[HSE06 on r2SCAN geometries] amorphous multicomponent oxide with In, Ga and Zn cations in a mole ratio of 2:1:1, In atom (bonded to 6 O; 2.71 Å from the defect) at interstitial H (charge +1; as a hydroxyl; nearest metals Zn at 2.3 Å, In at 2.6 Å, In at 2.7 Å, In at 2.9 Å and In at 2.9 Å) (remark: such values missed their lab check, which had only other elements; a learned potential made the glass): ¹¹⁵In C_Q = 134 MHz
[r2SCAN-D4//ωB97X-D3(BJ)] reaction Nb(CH3)3Cl2(g) + Si2H6(g) → Nb(SiH3)(CH3)3Cl(g) + SiH3Cl(g) (remark: not checked against measurements): enthalpy change of the reaction at 298 K = 80.8 kJ mol⁻¹
[r2SCAN+rVV10] one Ru atom on a substrate-free 1T-HfSe2 single layer with an isolated Se vacancy in the upper atomic plane of Se, adsorbed state reached from the upper face, periodic substrate layer of 47 atoms: ε_HOMO relative to E_vac on the atom's side = -5.83 eV, absolute LUMO level on the vacuum scale, atom side = -4.84 eV
[transition-state theory on optB88-vdW//r2SCAN+rVV10] OH-terminated amorphous Al2O3 (7.2 OH nm⁻²), reaction O-H* + MoCl5 → O-MoCl4* + HCl at a full inhibitor layer of butyl(dimethylamino)dimethylsilane (bound by SiMe2(nBu)(NMe2) + H* → SiC6H15* + C2H7N; 2.7 per nm²), less one molecule per cell,, supercell area 1.11 nm², p_gas = 10 Pa (remark: not checked against measurements; an unconfirmed saddle; one patch of a glass that a learned potential made; the reference layer relaxed to a lower form; the slab has a lower form; with estimated vibrations): Arrhenius activation energy for reaction from the adsorbed state (400 °C) = 1.13 eV, log10 of the rate constant from the adsorbed state in s⁻¹ at 400 °C = 4.7, log10 of the reactive sticking coefficient at 400 °C = -4.3
[ωB97M-V/SMD//B3LYP-D4] aqueous-phase Si–N bond breaking by HF in silicon nitride modeled by the Si(NH2)2F-NHSiH3 cluster, 1 further explicit water, etchant at 1 mol/L, an alternative to the lowest path found, associative path (remark: this method missed its lab check; ωB97M-V's Si-N barriers are far below those from measured etch rates): ΔG‡ at 25 °C (maximum rise in G from the reactants or any prior minimum) = 98.2 kJ mol⁻¹
[LAK on r2SCAN geometries] low-density amorphous InGaZnO4 (5.53 g/cm³), Ga atom (bonded to 4 O; 3.02 Å from the defect) at interstitial H (charge +1; as a hydroxyl; nearest metals In at 2.5 Å, Zn at 2.6 Å, In at 2.6 Å, Zn at 2.7 Å and Ga at 2.9 Å) (remark: such values missed their lab check; a learned potential made the glass; includes a lasting rearrangement of the glass): ⁷¹Ga quadrupole coupling C_Q (eQV_zz/h) = 19.5 MHz
[r2SCAN+rVV10] clean TiN(100) surface, reaction Ru(EtCp)(dmpd) → Ru(EtCp)* + dmpd* (Ru(EtCp)(dmpd) = (2,4-dimethylpentadienyl)(ethylcyclopentadienyl)ruthenium) at a full inhibitor layer of butanethiol (bound by BuSH → C4H9S* + ½ H2; 5.6 per nm²), less one molecule per cell,, 1.78 nm² of surface per supercell (remark: not checked against measurements; from a constrained structure, not a true saddle; its electronic state is in doubt; the inhibitors move aside, over an unknown barrier; the reference layer relaxed to a lower form): activation barrier from the adsorbed state = 8.56 eV
[r2SCAN+rVV10] a free-standing (100) film of 6 cation layers cut from non-polar orthorhombic (Pbcn) HfO2, indexed on a 4.9 × 5.7 × 5.2 Å cell, with 1 H2O taken up on each face per 30 Å² cell (remark: the same calculation in HSE06 missed its lab check; sensitive to the arrangement of H; the k-mesh can miss a band edge): depth of the bulk valence band maximum below the average of the two surface vacuum levels = 7.53 eV